r2SCAN meta-GGA gives In2O3 (Ia-3) with Ta on 3.12% of the In sites (9.5×10²⁰ cm⁻³) (periodic array of neutral dopants, site beside 6 O, at the undoped r2SCAN lattice, a competing form, moved to the site beside 6 O, site symmetry -3) (remark: not checked against measurements) an energy relative to the preferred form with site symmetry 2 of 0.23 eV, a mean NN distance d$_{NN}$ of Ta of 2.009 angstrom and a Ta off-centering distance of 0.00 angstrom. r2SCAN meta-GGA predicts that In$_2$O$_3$ (Ia-3) at a substitutional Y doping level of 1.9×10²¹/cm³ (6.25% of In positions) (periodic array of neutral dopants, site beside 6 O, at the undoped r2SCAN lattice, a competing form, moved to the site beside 6 O, site symmetry -3) (remark: not checked against measurements) has an energy relative to the preferred form with site symmetry 2 of 0.08 eV, a mean NN distance d$_{NN}$ of Y of 2.254 angstrom and an Y off-centering distance of 0.00 angstrom.